- amorphous In-Ga-Zn-O (In:Ga:Zn = 2:2:1), Zn atom (bonded to 4 O; 2.56 Å from the defect) at interstitial H (charge -1; as a hydroxyl; nearest metals Ga at 2.4 Å, Zn at 2.6 Å, Zn at 2.6 Å, In at 2.8 Å and Ga at 2.9 Å): HSE06 on r2SCAN geometries (remark: such values missed their lab check; a learned potential made the glass; it may ionize in a larger cell; metals trap two of the electrons, and in HSE06 such forms are almost never as stable as charge +1; the sign means little, as η is near 1) electric quadrupole interaction constant C_Q(⁶⁷Zn) -14.6 MHz
- amorphous In-Ga-Zn-O (In:Ga:Zn = 1:1:4), Zn atom (neighbours O at 2.00, 2.02 and 2.03 Å; H at 1.64 Å; nearest metal Zn at 3.08 Å; 1.64 Å from the defect) at interstitial H (charge -1; as H on metal; nearest metals Zn at 1.6 Å, Zn at 1.8 Å, In at 2.9 Å, Zn at 3.0 Å and In at 3.3 Å): LAK on r2SCAN geometries (remark: such values missed their lab check; a learned potential made the glass; usually not the lowest form at this charge) electric quadrupole interaction constant C_Q(⁶⁷Zn) 9.6 MHz, η$_Q$ 0.79
- amorphous Ga-Zn oxide (Ga:Zn = 1:5), Zn atom (bonded to 4 O at 1.88 to 2.17 Å), defect-free, quenched sample 1: r2SCAN with semicore states (remark: such values missed their lab check; a learned potential made the glass) electric quadrupole interaction constant C_Q(⁶⁷Zn) 28.1 MHz
- amorphous In-Ga-Zn-O (In:Ga:Zn = 1:3:6), Zn atom (bonded to 4 O; 2.97 Å from the defect) at interstitial H (charge -1; as a hydroxyl; nearest metals Zn at 2.4 Å, Zn at 2.5 Å, Zn at 2.6 Å, Ga at 2.6 Å and Zn at 3.0 Å): LAK on r2SCAN geometries (remark: such values missed their lab check; a learned potential made the glass; metals trap two of the electrons, and in HSE06 such forms are almost never as stable as charge +1; includes a lasting rearrangement of the glass) electric quadrupole interaction constant C_Q(⁶⁷Zn) 22.3 MHz